Calculated properties

| Compound | Space group | Functional | Result |
|---|---|---|---|
| Ba3Pd2O7 | I4/mmm, tetragonal | r2SCAN | interband ε2 (0.5 eV) 5.1; interband ε2 (0.75 eV) 4.7; interband ε2 (1 eV) 6.1; interband ε2 (1.25 eV) 7.2; interband ε2 (1.5 eV) 5.3; interband ε2 (2 eV) 4.7 |
| Ag8Zn2In | C2/m | r2SCAN | interband ε2 (3 eV) 5.9; interband ε2 (5 eV) 3.2 |
| Hf3AgN | Cmcm | r2SCAN | interband ε2 (3 eV) 9.8; interband ε2 (5 eV) 6.6 |
| PaPt5 | F-43m, cubic | r2SCAN | interband ε2 (3 eV) 18; interband ε2 (5 eV) 11 |
| Sc8CTe4S3 | R-3m | r2SCAN | interband ε2 (0.5 eV) 34; interband ε2 (0.75 eV) 21; interband ε2 (1 eV) 16; interband ε2 (1.25 eV) 12; interband ε2 (1.5 eV) 11; interband ε2 (2 eV) 9.9 |
| Ti5Rh3 | Im-3m, cubic | r2SCAN | interband ε2 (0.5 eV) 93; interband ε2 (0.75 eV) 65; interband ε2 (1 eV) 60; interband ε2 (1.25 eV) 47; interband ε2 (1.5 eV) 37; interband ε2 (2 eV) 22 |
| TiNi6Ge | P4/mmm, tetragonal | r2SCAN | interband ε2 (0.5 eV) 35; interband ε2 (0.75 eV) 42; interband ε2 (1 eV) 47; interband ε2 (1.25 eV) 55; interband ε2 (1.5 eV) 66; interband ε2 (2 eV) 35 |
| YRuPtGe2 | I-4m2 | r2SCAN | interband ε2 (0.5 eV) 35; interband ε2 (0.75 eV) 33; interband ε2 (1 eV) 25; interband ε2 (1.25 eV) 20; interband ε2 (1.5 eV) 19; interband ε2 (2 eV) 19 |